Simulation summary

Q: What does ωB97M-V/SMD//B3LYP-D4 with no outer waters give for aqueous-phase [HfCl2(OH)2(H2O)2] (distorted octahedral, singlet)?
A: The WBI(Hf–Cl) is 0.69, the Wiberg bond order of the Hf–hydroxide bond is 0.95, the lowest Hf–OH2 Wiberg bond index is 0.31 and the maximum hafnium–water bond order (Wiberg) is 0.32.